Calculated properties

compound & symmetry & system & method & remark & result \\
\hline
a free-standing (001) film of 6 cation layers cut from polar orthorhombic (Pca21) Hf0.5Zr0.5O2 & - & polar axis c, Hf and Zr in alternate planes, 1×2 cell, with 2 × (OH⁻ added on the positive face and H⁺ added on the negative face), doped with 1 Y for Hf and 1 interstitial H per 53 Å² cell, dopants in the outermost cation layer at the polarization's positive face & r2SCAN+rVV10 & not checked against measurements; includes a lasting rearrangement of the host & Y solution energy with bixbyite Y2O3 and H2O as sources and monoclinic HfO2 as sink -1.312 eV per Y \\
the aqueous cleavage of the Si-Ge bond of Si(OH)3-GeH3 (a cluster model of SiGe) by water (helped by NH3) & - & 3 further explicit waters, etchant at 1 mol/L, associative path & ωB97M-V/SMD//B3LYP-D4 & this method missed its lab check; ωB97M-V's barriers for Ge and SiGe are far above those from measured etch rates & in vacuo electronic energy contribution to the free energy of activation at 25 °C -55.5 kJ/mol; implicit solvation term in ΔG‡ (25 °C) 43.0 kJ/mol; ΔZPE‡ at 25 °C 13.4 kJ/mol; thermal enthalpy contribution to the Gibbs free energy of activation at 25 °C -2.8 kJ/mol; entropy correction (-TΔS) to the Gibbs activation energy at 25 °C 60.1 kJ/mol \\
an extra Cl atom in amorphous W2N & - & mean over cells, no tunneling & r2SCAN + harmonic transition-state theory & not checked against measurements; the glass itself settled at a site, which makes this unsure; a cell of the glass isn't fully settled; the settled glass's own saddles weren't calculated, which makes the barrier unsure; a most stable site has a host atom moved to another place, and a lower one may have been missed; an unconverged hop may be higher; the glass itself settled at a saddle, which makes this unsure; leaves out a cell with no converged saddle; for H in metallic glasses such barriers are mostly above the measured ones; a learned potential made the glass; may be off by several orders of magnitude & common logarithm of the diffusion coefficient D (m² s⁻¹) at 25 °C -74.9; common logarithm of the diffusion coefficient D (m² s⁻¹) at 100 °C -61.3; common logarithm of the diffusion coefficient D (m² s⁻¹) at 400 °C -37.1 \\
shorted capacitor of tetragonal (P42/nmc) Hf0.5Zr0.5O2 (100) between RuAl(110) electrodes & - & 8 cation planes thick, ordered alloy, clamped to the polar phase's lattice, pseudocubic indices, fourfold axis in the plane along the polar phase's long axis, CsCl-type RuAl strained to fit the film, abrupt single-domain model, at the narrower of its two interfaces & r2SCAN+rVV10 & not checked against measurements & area-normalised count of contacts from film zirconium to electrode ruthenium 6.3 per nm²; smallest interatomic separation between film-side Zr and electrode-side Ru 2.71 Å; average Zr(film)–Ru(electrode) bond length 3.01 Å; area-normalised count of contacts from film hafnium to electrode ruthenium 8.8 per nm²; smallest interatomic separation between film-side Hf and electrode-side Ru 2.86 Å; average Hf(film)–Ru(electrode) bond length 3.31 Å \\
zinc-blende GaP & F-43m & Re on Ga's site, with the pure elements as reservoirs & HSE & a hybrid suits this metal reservoir poorly; not checked against measurements & formation energy with the Fermi level at midgap 2.48 eV; lowest-formation-energy charge state at midgap 0.00 e; formation energy E_f of the defect with charge +1 for a Fermi level at the top of the valence band 2.12 eV; formation energy E_f of the defect with charge 0 for a Fermi level at the top of the valence band 2.48 eV; formation energy E_f of the defect with charge -1 for a Fermi level at the top of the valence band 4.22 eV \\
amorphous Al2O3 on amorphous InGaZn4O7 & - & In atom (bonded to 5 O at 2.06 to 2.19 Å; 2.3 Å from the defect's centre; 2.1 Å into the amorphous InGaZn4O7 from the interface) at an O vacancy (charge 0; 1.4 Å into the amorphous InGaZn4O7 from the interface) in a stack & r2SCAN ΔSCF on HSE06 geometries & atoms' shifts narrowly missed their lab check; one small model of the interface & In 3d binding energy shift relative to the average inside the defect-free amorphous InGaZn4O7 -0.19 eV \\
amorphous In-Zn-O with In:Zn = 1:1 & - & In atom (with a share of the trapped electrons; neighbours O at 2.22, 2.27, 2.29 and 2.58 Å; H at 2.02 Å; nearest metal Zn at 2.79 Å; 1.53 Å from the defect) at an O vacancy with one H 2.3 Å away (charge -1; as H on metal; the missing O was bonded to 1 In and 3 Zn; the metals nearest to the vacant site are In at 1.5 Å, Zn at 1.7 Å, Zn at 1.9 Å, Zn at 2.4 Å and Zn at 3.4 Å) & HSE06 ΔSCF on r2SCAN geometries & not checked against measurements; a learned potential made the glass; it may ionize in a larger cell; metals trap two of the electrons, and in HSE06 such forms are almost never as stable as charge +1; without the cell's charged background, about 0.2 eV higher per unit of positive charge & In 3d binding energy relative to the average for indium in the defect-free film -0.03 eV \\
amorphous In-Ga-O with In:Ga = 2:1 & - & O atom (bonded to 2 In and 2 Ga; to 1 In and 2 Ga without the defect; 3.64 Å from the defect) at interstitial H (charge -1; as a hydroxyl; nearest metals Ga at 2.4 Å, In at 2.7 Å, In at 2.8 Å, Ga at 2.8 Å and In at 3.0 Å) & LAK on r2SCAN geometries & such values missed their lab check; a learned potential made the glass; it may ionize in a larger cell; metals trap two of the electrons, and in HSE06 such forms are almost never as stable as charge +1 & nuclear quadrupole coupling constant C_Q of ¹⁷O 3.47 MHz \\
sphalerite-type CdTe & - & titanium replacing cadmium, net spin 1 μB at charge +1 and 2 μB at charge 0 & DD-r2SCAN & - & generalised configuration coordinate offset ΔQ between the +1 and 0 charge states 3.08 amu^½ Å; max. atomic displacement, +1/0 0.10 Å \\
wurtzite ZnO & - & copper replacing zinc neighboring gallium replacing zinc, charge +1, spin 1/2, about C1 symmetry, nucleus: Ga with 4 O at 1.84 to 1.87 Å, part of the defect, 3.37 Å from the atom with the most spin & HSE & rough, as it's sensitive to the k-mesh; the isotropic part lacks core polarization & ⁶⁹Ga A-tensor eigenvalue of least magnitude -0.04 MHz; intermediate-magnitude principal value of the ⁶⁹Ga hyperfine tensor -1.25 MHz; largest-magnitude principal value of the ⁶⁹Ga hyperfine tensor -1.44 MHz \\
phosphorus vacancy near the heterointerface of pseudomorphic In0.5Ga0.5P grown on GaAs(001) & - & 6.3 Å into the In0.5Ga0.5P from interface 1, at a site bonded to 2 Ga + 2 In & HSE & one site in one model & total spin magnetization in charge state 0 1 Bohr magnetons; R_min(In-In) across the vacancy (charge 0) 3.00 Å; Hirshfeld spin population of the most spin-polarized atom, Ga, charge state 0 0.35 Bohr magnetons \\
Si–Si bond oxidation by H2O2 in the presence of HF in water (SiH2(OH)-SiH3 cluster model of Si) & - & 3 further explicit waters, etchant at 1 mol/L, its parts already together, multistep oxidation & ωB97M-V/C-PCM//B3LYP-D4 & this method missed its lab check & free energy of activation ΔG_act (25 °C, max. rise from reactants or any prior minimum) 106.0 kJ/mol; log10 of the per-bond transition state theory rate in s⁻¹ at 25 °C with 1 M preformed etchant complex -5.8 \\
Mo in place of one Si atom in the top plane of the Mo/Si-terminated tetragonal MoSi2(110) surface & - & - & BEEF-vdW on rescaled rev-vdW-DF2 geometries & the same calculation in rev-vdW-DF2 missed its lab check on pure metals & Mo-for-Si substitution energy vs. solid molybdenum and silicon 0.62 eV; segregation energy relative to the equivalent site 4.5 Å below the surface (negative if this site is favored) -2.46 eV \\
otherwise bare InN(10-10) & - & reaction NH3(g) + Cl* → NH2* + HCl(g) (exchange with a surface group; the molecule's H atom bonds to the surface group's Cl atom, and the rest of the molecule stays on the surface) at a surface In atom, a neighbouring N bears H, 1.61 nm² cell & RPBE//r2SCAN+rVV10 & not checked against measurements; a higher saddle may lie on the way; the barrier may be largely the molecule's release from another site; the products lie above the transition state; the saddle covers only part of the step; the saddle may be that of another motion & energy barrier measured from the adsorbed state 1.08 eV; saddle-point energy relative to the separated reactants -0.01 eV; max(Ej − Ei) over all states i and later states j of the reaction path, including the desorbed state 2.08 eV \\
O interstitial near the SiO2–Si(110) interface & - & 0.9 Å into the amorphous SiO2 from interface 2, bonded to 2 Si at charge 0 & HISS & one site in one model; shallow levels aren't counted; the defect moves or rebonds away from this site & stable charge q for EV ≤ EF ≤ EC of Si 0.00 e \\
H2_ad on the RhAl(110) facet terminated by both Al and Rh and already bearing H adatoms at an areal density of 13.8 nm⁻² & - & 1.01 nm² cell & rev-vdW-DF2 & - & H–H bond length in the adsorbate 0.75 Å \\
the reaction Si2Cl6* → SiCl2SiCl3* + Cl* on Si-terminated NiSi2(111) precovered with 15.6 Ni per nm² & - & 1.15 nm² cell & harmonic transition-state theory on rev-vdW-DF2 & this method missed its lab check on clean surfaces' barriers; the saddle is mainly another motion than the bond's breaking; may be too fast, as any rise to the separated fragments isn't counted & log10(k1/s⁻¹), forward step, T = 200 °C 10.9; log10(k1/s⁻¹), forward step, T = 300 °C 11.1; log10(k1/s⁻¹), forward step, T = 400 °C 11.3; log10 of the reactive sticking probability at 300 °C 0.0 \\
amorphous Ga-Zn-O with Ga:Zn = 5:1 & - & O atom (bonded to 2 Ga and 1 Zn at 1.86 to 1.95 Å), defect-free, quenched sample 3 & HSE06 on r2SCAN geometries & such values missed their lab check; a learned potential made the glass & nuclear quadrupole coupling constant C_Q of ¹⁷O 3.72 MHz \\
luzonite Ga3AlAs4 & P-43m, #215 & erbium replacing aluminum, an ordered alloy & r2SCAN with HSE06 band edges & - & only stable charge state q 0.00 e \\
conversion of surface-bound cyclo[C(CH3)(SiH)CHCHCHCH] to surface-bound cyclo[C(CH3)(Si)CHCHCHCH] and one hydrogen adatom on the scandium/silicon-terminated (010) face of ScSi (cell edges c < a < b) & - & - & RPBE//rev-vdW-DF2 & - & Ea from the adsorbed reactant 0.45 eV \\
Ag at the coincidence interface of Mo(110) with Ti(0001) & - & one solute atom per 1.05 nm², matched at 15:14 surface cells, rotated by 0.4°, Ti strained by 1.4% and -0.6% & RPBE & the same calculation in r2SCAN missed its lab check; an idealized interface, with no sites tried inside the Ti; the partner has distorted; a lower, rearranged form isn't counted; the host has moments that may be an artifact & ΔW_sep per solute atom (Rice-Wang), solute on the Mo fracture surface, negative for embrittlement -1.01 eV \\
one B adatom on a single-layer h-BN sheet & - & - & transition-state theory on PBEsol with r2SCAN+rVV10's prefactor & the same calculation in r2SCAN+rVV10 missed its lab check on barriers & jump rate per path along the easiest diffusion direction at 25 °C 2.3e+08 s⁻¹; jump rate per path along the easiest diffusion direction at 100 °C 2.1e+09 s⁻¹; jump rate per path along the easiest diffusion direction at 250 °C 2.7e+10 s⁻¹; jump rate per path along the easiest diffusion direction at 400 °C 1.1e+11 s⁻¹ \\
zinc-blende BP & F-43m & Pd on B's site & r²SCAN & the spin is unsure & unpaired electron count at charge +2 1; unpaired electron count at charge +1 0.0; unpaired electron count at charge 0 1; unpaired electron count at charge -1 0.0; local magnetic moment on the Pd atom in charge state +2, within its PAW sphere 0.23 Bohr magnetons; local magnetic moment on the Pd atom in charge state 0, within its PAW sphere 0.24 Bohr magnetons \\
gas-phase silylation Ir(hfac)(CO)2 + SiH4 → Ir(SiH3)(CO)2 + Hhfac & - & Hhfac: hexafluoroacetylacetone (enol), hfac: hexafluoroacetylacetonate & ωB97M-V//ωB97X-D3(BJ) & not checked against measurements & ΔHTS (298 K, singlet, step 1 of 2, vs. separated reactants) 49.1 kJ/mol \\